DFT results

| Formula | System | Functional | Remark | Result |
|---|---|---|---|---|
| CH$_{3}$C(O)OOH + Si(OH)(PH$_{2}$)(SiH$_{3}$)$_{2}$ reaction yielding CH$_{3}$COOH + Si(OH)(PH$_{2}$)(SiH$_{3}$)(OSiH$_{3}$) in water | 1 M undissociated species in pure water, implicit solvent only | PBE0-D3(BJ)/SMD//B3LYP-D4 | checked against only a few measurements | Gibbs free energy of reaction at 25 °C -498.8 kJ/mol |
| the aqueous cleavage of the Al-O bond of AlF2(H2O)-OAl(OH)2(H2O) (a cluster model of Al2O3) by H2O2 (keeping its O-O bond) | 3 further explicit waters, etchant at 1 mol/L, a path on which the metal first binds the new group | r²SCAN-D4/SMD//B3LYP-D4 | this method missed its lab check; the metal has fewer neighbors than in many solids, so may react far more easily than its film; the metal may hold too few waters; ωB97M-V's barriers on metals are below measured ones; forms with a further bridge, which can be much lower, were left out | activation free energy at 25 °C (largest rise from the reactants or any earlier minimum) 49.7 kJ/mol; per-bond log10 TST rate (rate in s⁻¹) for 1 M etchant at T = 25 °C 4.1 |
| gaseous 1,4-C6H4F2 | name: 1,4-difluorobenzene | ωB97X-D3(BJ) | - | ZPVE 2.312 eV |
| Y-doped polar orthorhombic Hf$_{0.5}$Zr$_{0.5}$O$_{2}$ (Pca2₁) with Y on 6.25% of cation sites and charge-compensating vacancies on 1.56% of O sites | (001) thin film under +3% epitaxial strain, equal biaxial, one Hf$_{15}$Zr$_{15}$Y$_{2}$O$_{63}$ SQS supercell, single-domain, Cartesian 1 along the longest lattice vector of the polar cell, 3 along +P with fluorite as the zero of polarization | DFT-LDA | not checked against measurements | e$_{33}$ -2.30 C/m²; e$_{31}$ -2.72 C/m²; e$_{32}$ -1.93 C/m²; e$_{15}$ -0.55 C/m²; e$_{24}$ 0.44 C/m² |
| Ga,F-codoped polar orthorhombic ZrO$_{2}$ (Pca2₁) with Ga on 6.25% of cation sites and F on 3.12% of anion sites | all stresses relaxed to zero, one SQS model Zr$_{30}$Ga$_{2}$O$_{62}$F$_{2}$, homogeneous (not domain-wall) switching with polar and spacer layers swapped | r2SCAN meta-GGA | not checked against measurements | polarization reversal barrier 42.3 meV per formula unit; energy of the switched state relative to the initial state, with the dopant sites unchanged 34.6 meV per formula unit; spontaneous polarization P$_{s}$ (half the switched charge along c) 42.9 μC cm⁻² |
| the reaction SiH2* → SiH* + H* on Ni/Si-terminated NiSi(010) (axes b < a < c) | - | RPBE//rev-vdW-DF2 | not checked against measurements | ΔE$_{rxn}$ (species adsorbed separately) -0.17 eV |
| gaseous GeS⁺ | doublet, cation of: germanium monosulfide | ωB97X-D3(BJ) | - | Hirshfeld atomic charge of Ge 0.81 e; Hirshfeld atomic charge of S 0.19 e; Hirshfeld spin density on Ge 0.11; Hirshfeld spin density on S 0.89 |
| an isolated pair of neutral Tc and Sn atoms | lowest electronic state found, spin-unrestricted | scalar-relativistic r²SCAN | - | number of spin-up minus spin-down electrons with the atoms 0.9 Å apart 1; number of spin-up minus spin-down electrons with the atoms 1 Å apart 1; number of spin-up minus spin-down electrons with the atoms 1.1 Å apart 1; number of spin-up minus spin-down electrons with the atoms 1.2 Å apart 1; number of spin-up minus spin-down electrons with the atoms 1.3 Å apart 1; number of spin-up minus spin-down electrons with the atoms 1.4 Å apart 1 |
| 180° domain wall on the (31$\bar{4}$0) plane in wurtzite ZnS | array of kinks spaced 3.5 cells apart on an IDB*, wall moves as the kinks move, -2% equibiaxial strain in the (0001) plane | r²SCAN+rVV10 | - | avg. Zn bond length, mid-domain 2.306 Å; d$_{mean}$(Zn) at the domain wall 2.300 Å; mean bond length of Zn at the moving wall's transition state 2.297 Å |
| amorphous gallium zinc oxide with an atomic Ga:Zn ratio of 1:5 | Zn atom (bonded to 4 O; 3.68 Å from the defect) at interstitial H (charge -1; as H on metal; nearest metals Zn at 1.6 Å, Zn at 2.7 Å, Zn at 2.8 Å, Zn at 3.0 Å and Zn at 3.2 Å) | LAK on r²SCAN geometries | such values missed their lab check; a learned potential made the glass; usually not the lowest form at this charge; includes a lasting rearrangement of the glass | ⁶⁷Zn quadrupole coupling C_Q (eQV_zz/h) 21.3 MHz |
| clean Co(0001) surface | F atom (bonded to Mo; F-Mo 1.86 Å) of intact adsorbed MoF6, θ = 1.19 nm⁻² | RPBE ΔSCF on r²SCAN+rVV10 geometries | not checked against measurements; at best metastable, as a reacted form is lower; a charge-transfer final state, so the main line may lie higher | chemical shift of the fluorine 1s binding energy relative to fluorine bonded to molybdenum in MoF$_{6}$ vapour, corrected by adding the work function of the adsorbate-free surface -4.76 eV |
| Mg-doped monoclinic ZrO$_{2}$ (P21/c) with Mg on 9.38% of cation sites and charge-compensating vacancies on 4.69% of O sites | fully relaxed, single Zr$_{29}$Mg$_{3}$O$_{61}$ SQS | r2SCAN meta-GGA | - | mean strain-clamped static permittivity, electronic plus ionic 18.8; lowest principal low-frequency permittivity at constant strain, electronic plus ionic 16.5; intermediate principal component of the static permittivity tensor (clamped) 19.2; largest principal low-frequency dielectric constant, clamped (fixed strain) 20.7 |